Calculated properties

Formula & Symmetry & Theory & Result \\
\hline
FrTl4Br5 & Immm & r2SCAN+rVV10 & 6s orbital population per Tl atom (occupied states) 2.0; VBM-referenced center of mass of the occupied Tl 6s partial DOS -3.78 eV; 6p orbital population per Tl atom (occupied states) 0.8; 4p orbital population per Br atom (occupied states) 5.4; VBM-referenced center of mass of the occupied Br 4p partial DOS -1.70 eV \\
beryllium telluride & P4$_2$/mnm & DFT-r2SCAN & 5s orbital population per Te atom (occupied states) 1.5; VBM-referenced center of mass of the occupied Te 5s partial DOS -11.18 eV; 5p orbital population per Te atom (occupied states) 4.1; VBM-referenced center of mass of the occupied Te 5p partial DOS -2.74 eV \\
La8NiRh2C & P2/m & DFT-r2SCAN & 5d orbital population per La atom (occupied states) 2.1; occupied La 5d band centre relative to E$_F$ -1.69 eV; 4f orbital population per La atom (occupied states) 0.2; occupied La 4f band centre relative to E$_F$ -1.79 eV; 3d orbital population per Ni atom (occupied states) 8.8; occupied Ni 3d band centre relative to E$_F$ -2.30 eV \\
SbAs$_2$P & Pm & r2SCAN+rVV10 & 4p orbital population per As atom (occupied states) 3.2; occupied As 4p band centre relative to E$_F$ -4.07 eV; 3p orbital population per P atom (occupied states) 3.5; occupied P 3p band centre relative to E$_F$ -3.86 eV \\
double perovskite LiLa$_2$MoO$_6$ & - & r2SCAN+U & 5d orbital population per La atom (occupied states) 1.1; VBM-referenced center of mass of the occupied La 5d partial DOS -4.04 eV; 4f orbital population per La atom (occupied states) 0.2; VBM-referenced center of mass of the occupied La 4f partial DOS -3.04 eV; 4d orbital population per Mo atom (occupied states) 3.4; VBM-referenced center of mass of the occupied Mo 4d partial DOS -4.89 eV \\
Y$_2$Rh$_2$CuSi$_3$ & Amm2 & DFT-r2SCAN & 3p orbital population per Si atom (occupied states) 3.0; occupied Si 3p band centre relative to E$_F$ -3.51 eV \\
C$_9$H$_8$ClCoN$_3$O$_3$ & Cc & r2SCAN+rVV10 & 2p orbital population per N atom (occupied states) 3.2; VBM-referenced center of mass of the occupied N 2p partial DOS -5.83 eV; 1s orbital population per H atom (occupied states) 0.5; VBM-referenced center of mass of the occupied H 1s partial DOS -7.35 eV; 3p orbital population per Cl atom (occupied states) 5.7; VBM-referenced center of mass of the occupied Cl 3p partial DOS -2.51 eV \\
Rb$_3$K$_2$AgF$_6$ & C2/m & DFT-r2SCAN & 2p orbital population per F atom (occupied states) 5.8; VBM-referenced center of mass of the occupied F 2p partial DOS -2.32 eV \\
Ir$_2$ZrGe & Cmcm & DFT-r2SCAN & 5d orbital population per Ir atom (occupied states) 8.0; occupied Ir 5d band centre relative to E$_F$ -2.94 eV; 4d orbital population per Zr atom (occupied states) 3.0; occupied Zr 4d band centre relative to E$_F$ -2.73 eV; 4s orbital population per Ge atom (occupied states) 1.4; occupied Ge 4s band centre relative to E$_F$ -9.98 eV \\
La2CoZn16 & R3m & DFT-r2SCAN & 3d orbital population per Zn atom (occupied states) 10; occupied Zn 3d band centre relative to E$_F$ -7.56 eV \\
Zr$_6$CuSn$_2$ & P-62m & DFT-r2SCAN & 4d orbital population per Zr atom (occupied states) 3.1; occupied Zr 4d band centre relative to E$_F$ -1.33 eV; 3d orbital population per Cu atom (occupied states) 9.5; occupied Cu 3d band centre relative to E$_F$ -3.75 eV; 5s orbital population per Sn atom (occupied states) 1.3; occupied Sn 5s band centre relative to E$_F$ -7.72 eV \\
Hf2NiRh & P21/m & DFT-r2SCAN & 5d orbital population per Hf atom (occupied states) 3.0; occupied Hf 5d band centre relative to E$_F$ -2.55 eV; 3d orbital population per Ni atom (occupied states) 8.8; occupied Ni 3d band centre relative to E$_F$ -2.18 eV; 4d orbital population per Rh atom (occupied states) 8.3; occupied Rh 4d band centre relative to E$_F$ -3.19 eV \\
Zr$_2$Te$_3$ & R-3 & r2SCAN+rVV10 & 4d orbital population per Zr atom (occupied states) 3.1; occupied Zr 4d band centre relative to E$_F$ -2.83 eV; 5s orbital population per Te atom (occupied states) 1.7; occupied Te 5s band centre relative to E$_F$ -11.90 eV; 5p orbital population per Te atom (occupied states) 4.4; occupied Te 5p band centre relative to E$_F$ -3.56 eV \\
CaMgIrSn & Cmc2$_1$ & DFT-r2SCAN & 5d orbital population per Ir atom (occupied states) 8.6; occupied Ir 5d band centre relative to E$_F$ -2.24 eV; 5s orbital population per Sn atom (occupied states) 1.6; occupied Sn 5s band centre relative to E$_F$ -7.78 eV; 5p orbital population per Sn atom (occupied states) 3.5; occupied Sn 5p band centre relative to E$_F$ -2.89 eV \\
BaAgCd$_2$ & Cmcm & DFT-r2SCAN & 5p orbital population per Ba atom (occupied states) 6.0; occupied Ba 5p band centre relative to E$_F$ -14.11 eV; 4d orbital population per Ag atom (occupied states) 9.9; occupied Ag 4d band centre relative to E$_F$ -5.11 eV; 4d orbital population per Cd atom (occupied states) 10; occupied Cd 4d band centre relative to E$_F$ -9.03 eV \\
CaMgInGa & F-43m & DFT-r2SCAN & 5s orbital population per In atom (occupied states) 1.5; occupied In 5s band centre relative to E$_F$ -5.48 eV; 5p orbital population per In atom (occupied states) 2.8; occupied In 5p band centre relative to E$_F$ -2.23 eV; 4s orbital population per Ga atom (occupied states) 1.6; occupied Ga 4s band centre relative to E$_F$ -5.80 eV \\
Ba$_2$CaCu$_2$ & P4/mbm & DFT-r2SCAN & 5p orbital population per Ba atom (occupied states) 6.0; occupied Ba 5p band centre relative to E$_F$ -14.19 eV; 3d orbital population per Cu atom (occupied states) 9.9; occupied Cu 3d band centre relative to E$_F$ -2.82 eV \\
K$_2$Tl$_3$Br$_5$ & C2/m & r2SCAN+rVV10 & 3p orbital population per K atom (occupied states) 6.0; VBM-referenced center of mass of the occupied K 3p partial DOS -12.51 eV; 6s orbital population per Tl atom (occupied states) 1.9; VBM-referenced center of mass of the occupied Tl 6s partial DOS -3.71 eV; 6p orbital population per Tl atom (occupied states) 0.8; 4p orbital population per Br atom (occupied states) 5.5 \\
Ce$_2$ThS$_5$ & Pnma & DFT-r2SCAN & 5d orbital population per Ce atom (occupied states) 1.7; 4f orbital population per Ce atom (occupied states) 1.2; VBM-referenced center of mass of the occupied Ce 4f partial DOS -0.33 eV; 6d orbital population per Th atom (occupied states) 2.3; 5f orbital population per Th atom (occupied states) 0.6; VBM-referenced center of mass of the occupied Th 5f partial DOS -2.37 eV \\
Ni$_2$AuAl$_2$ & P4/mbm & DFT-r2SCAN & 3d orbital population per Ni atom (occupied states) 9.0; occupied Ni 3d band centre relative to E$_F$ -2.10 eV; 5d orbital population per Au atom (occupied states) 9.6; occupied Au 5d band centre relative to E$_F$ -5.24 eV; 3p orbital population per Al atom (occupied states) 2.5; occupied Al 3p band centre relative to E$_F$ -4.26 eV \\
Tl3Mn2Br8 & C2/m & r2SCAN+U+rVV10 & 6s orbital population per Tl atom (occupied states) 1.9; occupied Tl 6s band centre relative to E$_F$ -3.66 eV; 6p orbital population per Tl atom (occupied states) 0.8; 3d orbital population per Mn atom (occupied states) 5.2; occupied Mn 3d band centre relative to E$_F$ -3.23 eV; 4p orbital population per Br atom (occupied states) 5.5 \\
Ca2Ag12Al5 & R-3m & DFT-r2SCAN & 4d orbital population per Ag atom (occupied states) 9.8; occupied Ag 4d band centre relative to E$_F$ -5.24 eV; 3p orbital population per Al atom (occupied states) 2.7; occupied Al 3p band centre relative to E$_F$ -3.44 eV \\
C$_9$H$_{14}$O$_5$ & P2$_1$ & r2SCAN+rVV10 & 2p orbital population per C atom (occupied states) 2.6; VBM-referenced center of mass of the occupied C 2p partial DOS -4.64 eV; 1s orbital population per H atom (occupied states) 0.7; VBM-referenced center of mass of the occupied H 1s partial DOS -4.70 eV; 2p orbital population per O atom (occupied states) 4.5; VBM-referenced center of mass of the occupied O 2p partial DOS -3.53 eV \\
Rb$_2$Np$_3$ZrO$_{12}$ & R-3m & r2SCAN+U & 4d orbital population per Zr atom (occupied states) 1.7; VBM-referenced center of mass of the occupied Zr 4d partial DOS -3.12 eV; 2p orbital population per O atom (occupied states) 4.6; VBM-referenced center of mass of the occupied O 2p partial DOS -1.99 eV \\